First-principles data

PBEsol predicts that K2HgTe (Fm-3m) has a hole eff. mass (directional harmonic avg.) of 0.467 mₑ, a polycrystalline shear modulus in the Voigt-Reuss-Hill approximation of 11.12 GPa, a Young's modulus (Voigt–Reuss–Hill average) of 27.48 GPa, a C11 of 28.12 GPa and a C12 of 11.98 GPa. HISS gives Mg5NiO6 (C2/m) a hole eff. mass (directional harmonic avg.) of 1.266 mₑ and a maximum local spin moment of 1.756 Bohr magnetons. r2SCAN predicts that B2ClBr5 (Pm) (remark: doubtful) has a hole eff. mass (directional harmonic avg.) of 2.981 mₑ. HSE12 predicts that LaYO2H2 (P-4m2) (SL with (m, n) = (1, 1)) has a hole eff. mass (directional harmonic avg.) of 1.539 mₑ. r2SCAN predicts that BaMgLa2O5 (Immm) (remark: doubtful) has a hole eff. mass (directional harmonic avg.) of 2.050 mₑ. GAM predicts that InGa4P5 (Imm2) has a hole eff. mass (directional harmonic avg.) of 0.276 mₑ. r2SCAN gives CsAuO2 (C2/m) a hole eff. mass (directional harmonic avg.) of 1.408 mₑ. rMS-RPBEl gives MgZn3O2S2 (C2) a hole eff. mass (directional harmonic avg.) of 0.598 mₑ.